DFT (r2SCAN) predicts that chlorine incorporated in place of oxygen in an amorphous oxide of In, Ga and Zn in the atomic ratio 1:1:2 (O site coordinated by two Zn (1.98, 2.13 Å) and two In (2.11, 2.21 Å) in the pristine host, Fermi level at CBM, relative to ½Cl₂ and ½O₂) (remark: a learned potential made the glass; not checked against measurements; one site in one model) has a formation energy in charge state +1 of 1.61 eV. HISS gives N occupying the oxygen site in a-InGaZnO₄ (parent site O, CN = 4: Zn 1.91 Å, In 2.09 Å, In 2.18 Å, In 2.27 Å, Fermi level: CBM, references: ½N₂, ½O₂) (remark: a learned potential made the glass; not checked against measurements, and a related check on crystals missed; a single hole may be bound too weakly; one site in one model) a formation energy in charge state 0 of 4.97 eV. RPBE//rev-vdW-DF2 gives CH₃C(O)₂CHC(CH₂)O_ads on molybdenum (111) (remark: the same calculation in rev-vdW-DF2 missed its lab check) a formation energy referenced to gas-phase CH₄, H₂O and H₂ of 4.68 eV. RPBE on r2SCAN geometries predicts that Ru vacancy in amorphous Ru₅₀Ti₅₀ (site average) (remark: not checked against measurements; a learned potential made the glass; sites were chosen for an easy hop of the host's atom) has a ΔEf relative to bulk ruthenium of 1.40 eV. r2SCAN+rVV10//rev-vdW-DF2 predicts that Ir(CH₃C(O)CHC(CH₂)O) bound to the mixed Al–Ir termination of IrAl(110) (remark: the same calculation in rev-vdW-DF2 missed its lab check) has an E_f (vs. Ir(s), CH₄(g), H₂O(g), H₂(g)) of 6.33 eV. rev-vdW-DF2 predicts that NH₂/Ir(111) (methylcyclopentadienyl precoverage 1.2 nm⁻²) (A = 1.61 nm²) (remark: this method missed its lab check on clean surfaces) has a formation energy relative to NH₃(g) and H₂(g) of -0.31 eV. HISS predicts that a substitutional nitrogen impurity (N_O) in an amorphous oxide of In and Zn in the atomic ratio 2:1 (substituting for O that had In neighbors at 2.09, 2.22 and 2.25 Å and one Zn at 2.47 Å, Fermi energy at the conduction band edge, with respect to ½N₂ and ½O₂) (remark: a learned potential made the glass; not checked against measurements, and a related check on crystals missed; one site in one model; includes a lasting rearrangement of the glass) has a formation energy in charge state -1 of 3.53 eV. optB88-vdW//rev-vdW-DF2 gives Ru* on Ru(0001) in the presence of 5.9 preadsorbed I* per nm² (A = 1.02 nm²) (remark: the same calculation in rev-vdW-DF2 missed its lab check on clean surfaces) a formation energy with respect to Ru(s) of 1.41 eV and a change in adsorbate binding energy from the clean surface (positive = weakened, negative = strengthened) of 0.15 eV. DD-PBE0 gives Cl_i in a-In-Ga-Zn-O (In:Ga:Zn = 5:1:6) (at a site where it rests at charge -1 as a chloride ion, with Cl bonded to Zn at 2.32 Å, Zn at 2.38 Å, In at 2.97 Å, Fermi level at the conduction band minimum, against ½Cl2) (remark: a learned potential made the glass; not checked against measurements; one site in one model) a formation energy in charge state -1 of -0.84 eV. DFT-PBEsol predicts that a missing Rh atom in the fcc Rh(210) surface (without surface reconstruction) (remark: not checked against measurements; this ideal face wouldn't be stable in equilibrium) has an energy of formation relative to the bulk of 0.01 eV. DFT (r2SCAN) gives Cl interstitial in an amorphous Ga-Zn mixed oxide (Ga:Zn = 5:1 by moles of metal) (three-coordinate chloride site when q = -1, r(Ga–Cl) = 2.30 Å, r(Zn–Cl) = 2.33 and 2.81 Å, EC − EF = 0, ½Cl₂ reference state) (remark: a learned potential made the glass; not checked against measurements; one site in one model; includes a lasting rearrangement of the glass) a formation energy in charge state -1 of -0.95 eV. optB88-vdW//rev-vdW-DF2 gives SiHI adsorbed on Si-terminated Mo3Si(110) (remark: the same calculation in rev-vdW-DF2 missed its lab check) a formation energy referenced to gas-phase SiH₄, HI and H₂ of -1.87 eV. optB88-vdW//rev-vdW-DF2 gives TiCp2 adsorbed on N/Ti-terminated TiN(100) (remark: the same calculation in rev-vdW-DF2 missed its lab check) a formation energy w.r.t. Ti(s) + CH₄(g) + H₂(g) of 9.44 eV. hybrid DFT (HSE06) predicts that interstitial H in amorphous Ga-Zn oxide (Ga:Zn = 1:1) (mean over 3 sites with 1 Ga around the site, Fermi level at the conduction band minimum, against ½H2) (remark: a learned potential made the glass; not checked against measurements) has a formation energy in charge state -1 (hydride configurations only for charge -1) of 0.59 eV. DD-PBE0 predicts that Cl interstitial in an amorphous In-Zn mixed oxide (In:Zn = 1:2 by moles of metal) (position occupied in the -1 charge state by chloride, with Zn–Cl bond distances of 2.26 and 2.58 Å, εF at the CBM, Cl chemical potential taken from ½Cl₂) (remark: a learned potential made the glass; not checked against measurements; one site in one model; includes a lasting rearrangement of the glass) has a formation energy in charge state -1 of -1.00 eV. rev-vdW-DF2 gives adsorbed CH₃C(CH₂)NCCHN on Al/Co-terminated CoAl(110) (remark: this method missed its lab check) a formation energy referenced to gas-phase CH₄, NH₃ and H₂ of 5.09 eV. rev-vdW-DF2 predicts that C* on Si-terminated CoSi₂(111) with CO* preadsorbed at a coverage of 3.6 nm⁻² (A = 1.12 nm²) (remark: this method missed its lab check on clean surfaces) has a formation energy relative to CH₄(g) and H₂(g) of 3.59 eV. DD-PBE0 predicts that a defect of charge +2 consisting of holes self-trapped as a peroxide in an amorphous oxide of indium, gallium and zinc in the atomic ratio 10:1:1 (on atoms within a few Å of an O site at the top of the valence band, originally bonded to Ga at 1.89 Å, In at 2.10 Å, In at 2.25 Å, In at 2.38 Å, Fermi level at the conduction band minimum, against the perfect film) (remark: a learned potential made the glass; not checked against measurements, and a related check on crystals missed; one site in one model; includes a lasting rearrangement of the glass) has a formation energy in charge state +2 of 2.99 eV. optB88-vdW//rev-vdW-DF2 gives SiCl2F adsorbed on Si-terminated NiSi2(111) (remark: the same calculation in rev-vdW-DF2 missed its lab check) a formation energy w.r.t. HF(g) + SiH₄(g) + HCl(g) + H₂(g) of -3.83 eV. hybrid DFT (HSE06) gives O_i in a-In-Ga-Zn-O (In:Ga:Zn = 3:1:2) (at a site where it rests at charge 0 as a peroxide ion, with O bonded to In at 2.12 Å, In at 2.20 Å, and O bonded to Zn at 2.03 Å, In at 2.19 Å, In at 2.27 Å, Fermi level at the conduction band minimum, against ½O2) (remark: a learned potential made the glass; not checked against measurements, and a related check on crystals missed; one site in one model) a formation energy in charge state 0 of 1.07 eV and a formation energy in charge state -2 of -0.42 eV. r2SCAN+rVV10//rev-vdW-DF2 predicts that CH3CH2CH2CH2 adsorbed on Al-terminated Al3Ti(110) (remark: the same calculation in rev-vdW-DF2 missed its lab check) has a formation energy relative to CH₄(g) and H₂(g) of 2.65 eV. DD-PBE0 gives interstitial O in amorphous Ga-Zn oxide (Ga:Zn = 1:5) (at a site where it rests at charge 0 as a peroxide ion, with O bonded to Zn at 1.93 Å, Zn at 1.95 Å, and O bonded to Zn at 1.95 Å, Ga at 1.98 Å, Fermi level at the conduction band minimum, against ½O2) (remark: a learned potential made the glass; not checked against measurements, and a related check on crystals missed; one site in one model) a formation energy in charge state 0 of 0.84 eV and a formation energy in charge state -2 of -2.14 eV. hybrid DFT (HSE06) gives an N vacancy near the interface of amorphous Al2O3 on amorphous Si3N4 (0.2 Å into the amorphous Si3N4 from interface 2, at a site bonded to 2 Al + 2 Si, Fermi level at the VBM of amorphous Si3N4, against N2 molecules) (remark: one site in one model; the defect moves or rebonds away from this site; includes a wider rearrangement of the stack; not checked against measurements) a defect formation energy in charge state +2 of 1.31 eV. RPBE on r2SCAN geometries predicts that Ti vacancy in amorphous Ti₄₇N₃₃O₂₀ (site average) (remark: not checked against measurements; a learned potential made the glass; sites were chosen for an easy hop of the host's atom) has a ΔEf relative to bulk titanium of 1.75 eV.